Calculated properties

## PbFeMo2O8 (space group #12)
r²SCAN+U results
mean Bader atomic volume of lead: 21.3 Å³
mean Bader atomic volume of iron: 9.3 Å³
mean Bader atomic volume of molybdenum: 11.1 Å³
mean Bader atomic volume of oxygen: 17.0 Å³

## Fr3Bi2Cl9 (space group #164)
r²SCAN+rVV10 results
Bi–Cl nearest-neighbor distance: 2.59 Å
Fr–Cl nearest-neighbor distance: 3.77 Å

## La8GeBi3Te4 (space group #166)
r²SCAN+rVV10 results
real relative permittivity (n² − k²) at 633 nm: 8.5
absorptive part ε2 of the complex permittivity for 633 nm light: 7.0

## HfTa3Cr8 (space group #156)
r2SCAN meta-GGA results
dNN(Cr–Cr): 2.41 Å
Ta–Cr nearest-neighbor distance: 2.83 Å
Hf–Cr nearest-neighbor distance: 2.87 Å

## SrPt2ZnAl (space group I-4m2)
r2SCAN meta-GGA results
real relative permittivity (n² − k²) at 633 nm: -9.0
absorptive part ε2 of the complex permittivity for 633 nm light: 16

## La2YPt9 (space group #166)
r2SCAN meta-GGA results
La 5d contribution to N(EF) in states per eV per La atom: 0.51
La 4f contribution to N(EF) in states per eV per La atom: 0.079
Y 4d contribution to N(EF) in states per eV per Y atom: 0.68
Pt 5d contribution to N(EF) in states per eV per Pt atom: 0.70

## TlHgBr5 (space group #15)
r²SCAN+rVV10 results
energy above the ground-state hull: 94 meV/atom
E_coh per atom: 1.97 eV atom⁻¹
ρ: 5.53 g/cm^3
spin-orbit-corrected formation energy per atom: -0.458 eV atom⁻¹

## Na3AcBi2Se6 (space group #12)
r²SCAN+rVV10 results
volume: 28 Å3/atom